According to SCAN, YLaO3 (P3m1) (uniaxial strain ∥ [0001]: -0.75%) (remark: doubtful) has a harmonic mean of the directional hole effective masses of 1.206 mₑ.

According to LDA, a sheet of ZnHgBr4 has a harmonic mean of the directional hole effective masses of 0.728 mₑ.

At the LDA level, GaScYN3 (Imm2) shows a harmonic mean of the directional hole effective masses of 0.580 mₑ.

According to WC, ZrBaO3 (I4/mcm) (remark: doubtful) has a harmonic mean of the directional hole effective masses of 1.276 mₑ.

According to PBE, AlBN2 (P3m1) (+1% biaxial strain in the (0001) plane) has a harmonic mean of the directional hole effective masses of 0.815 mₑ.

According to LDA, Pb2HfSnO6 (P4/mmm) (remark: doubtful) has a harmonic mean of the directional hole effective masses of 0.471 mₑ.

At the PBE+D3(BJ) level, BeNa2SiO4 (Pc) shows a harmonic mean of the directional hole effective masses of 3.323 mₑ.

According to LDA, SnGeO2 (P4/nmm) (biaxial ε_∥ = +1.6%, (001) plane) has a harmonic mean of the directional hole effective masses of 0.639 mₑ, an E(ε) − E(0) of 5.094 meV per atom and an avg. in-plane stress (+ = tension) of 3.521 GPa.

According to PBE, Ga7InP5As3 (Cm) has a harmonic mean of the directional hole effective masses of 0.131 mₑ.

According to GLLB-SC, ZnCdTe2 (P3m1) has a harmonic mean of the directional hole effective masses of 0.242 mₑ.

At the PBE level, wurtzite-derived ZnSiN2 shows a harmonic mean of the directional hole effective masses of 1.186 mₑ.

According to PBE, WZrO5 (I4mm) (remark: doubtful) has a harmonic mean of the directional hole effective masses of 1.629 mₑ.

At the r²SCAN level, Mg2Na2CS (P4mm) shows a harmonic mean of the directional hole effective masses of 1.025 mₑ.

According to PBEsol, MgNa2Se2 (Ibam) (uniaxial strain ∥ [001]: +2.4%) (remark: doubtful) has a harmonic mean of the directional hole effective masses of 0.564 mₑ.

According to PBE+D3(BJ), AlB7N8 (Cm) (1 GPa) (remark: doubtful) has a harmonic mean of the directional hole effective masses of 1.063 mₑ.

At the rev-vdW-DF2 level, ZnSnSe2 (P-6m2) (remark: doubtful) shows a harmonic mean of the directional hole effective masses of 0.394 mₑ.

According to PBEsol+D3, NaNO2 (Imm2) (-1% uniaxial strain along [010]) (remark: doubtful) has a harmonic mean of the directional hole effective masses of 5.334 mₑ.

At the PBE level, chalcopyrite SnMgAs2 shows a harmonic mean of the directional hole effective masses of 0.129 mₑ.

According to PBE, an isolated sheet of BiAsSe2Te (+1% in-plane biaxial strain) (remark: doubtful) has a harmonic mean of the directional hole effective masses of 0.771 mₑ.

At the PBE level, AlP (R-3m) (at the lattice parameters of GaP) shows a harmonic mean of the directional hole effective masses of 0.240 mₑ.

At the PBEsol level, Ge3SiO8 (P2/m) (biaxial ε_∥ = +1.6%, (010) plane) shows a harmonic mean of the directional hole effective masses of 1.332 mₑ, an E(ε) − E(0) of 5.356 meV per atom and an avg. in-plane stress (+ = tension) of 6.002 GPa.

According to PBE, Zn4SeTe3 (R3m) has a harmonic mean of the directional hole effective masses of 0.180 mₑ.

According to optB88-vdW, SiGe (Cm) (under +4.5% shear between [010] and [001]) (remark: doubtful: the gap is so narrow that the bands may be inverted) has a harmonic mean of the directional hole effective masses of 0.122 mₑ.

According to WC, rock-salt KBr (Fm-3m) has a harmonic mean of the directional hole effective masses of 1.308 mₑ.

According to LDA, Al4PAs2Sb (Pmm2) has a harmonic mean of the directional hole effective masses of 0.350 mₑ.

According to PBEsol+D3(BJ), Na2S (P6_3/mmc) has a harmonic mean of the directional hole effective masses of 0.535 mₑ.

At the PBEsol level, polar orthorhombic ZrO2 shows a harmonic mean of the directional hole effective masses of 1.931 mₑ.

At the revPBE level, Cd4TeSeS2 (Cm) (remark: doubtful) shows a harmonic mean of the directional hole effective masses of 0.248 mₑ.

At the r²SCAN+D3(BJ) level, SnSiO4 (P2_1) (remark: doubtful) shows a harmonic mean of the directional hole effective masses of 4.767 mₑ.

At the r²SCAN level, Sc3LuLa4O12 (P-1) shows a harmonic mean of the directional hole effective masses of 1.151 mₑ.

At the revPBE level, NbScO4 (P-4m2) shows a harmonic mean of the directional hole effective masses of 1.283 mₑ.

According to BLYP, GeTiO4 (F-43m) (remark: doubtful) has a harmonic mean of the directional hole effective masses of 2.334 mₑ.